| Formula | Case | Functional | Remark | Decadic logarithm of the rate per available site in 1/s, from the gas phase over the barrier, at 1 Torr and 100 °C | Decadic logarithm of the rate per available site in 1/s, from the gas phase over the barrier, at 1 Torr and 200 °C | Decadic logarithm of the rate per available site in 1/s, from the gas phase over the barrier, at 1 Torr and 300 °C | Decadic logarithm of the rate per available site in 1/s, from the gas phase over the barrier, at 1 Torr and 400 °C |
|---|---|---|---|---|---|---|---|
| α-cristobalite SiO2(101) with 4.9 single silanols per nm² | reaction O-ZnMe* + H → O-Zn(CH2)* + H2 (hydrogen abstraction by a radical; following O-H* + ZnMe2 → O-ZnMe* + CH4; the grafted Zn is bonded to one O of the surface), 1.63 nm² cell | transition-state theory on HSE06-D3(BJ)//r2SCAN+rVV10 | not checked against measurements | 1.7 | 2.3 | 2.7 | 3.0 |